DFT results

Crystal, System, Functional, Remark, Result
"one O atom on free-standing graphene with a six-carbon vacancy (one hexagon) functionalized with 6 F atoms, one per rim carbon", -, r2SCAN+rVV10, r2SCAN+rVV10 missed the one such barrier measured, "TS energy for crossing the sheet (free-atom reference) -1.53 eV; transition-state energy for crossing the sheet vs. ½ O2 1.28 eV; relative energy of the penetration transition state, pristine-sheet adatom reference 0.27 eV"
cubic BN, "v_B-Si_B, minimum-energy configuration at every charge state", DD-r2SCAN, not checked against measurements, lowest eigenvalue of the elastic dipole tensor in charge state 0 (positive for lattice expansion) 15.6 eV; middle principal value of the elastic dipole tensor P_ij at q = 0 (positive = expands the crystal) 18.2 eV; largest principal value of the elastic dipole tensor in charge state 0 (positive for lattice expansion) 25.4 eV
Si-H oxidation in Si(SiH3)(SnH3)(OH)-H (SiGeSn model cluster) by CH3COOOH(aq), "3 additional explicit water molecules, 1 M etchant, stepwise oxidation", LC-ωPBE-D3(BJ)/SMD//B3LYP-D4, this method missed its lab check, "ΔG of the first intermediate (adduct) vs. separated reactants at 25 °C 78.3 kJ mol⁻¹; TS2 free energy vs. free reactants (2 H transfers, 25 °C) 70.7 kJ mol⁻¹; Gibbs energy ΔG of the 2nd intermediate (addition complex) relative to the infinitely separated reactants at 25 °C 30.8 kJ mol⁻¹; Gibbs energy of the third transition state relative to the separated reactants (H-O forms, Si-H breaks, O-O breaks and 3 H transfers, 25 °C) 115.3 kJ/mol"
clean Al(111) single-crystal surface, "ordered monolayer of the amine C4H11N (R-NH2 → RNH2*, R = butyl), Γ = 4.15 molecules nm⁻², 2/cell", rev-vdW-DF2, not checked against measurements, work function of the bare surface 4.23 eV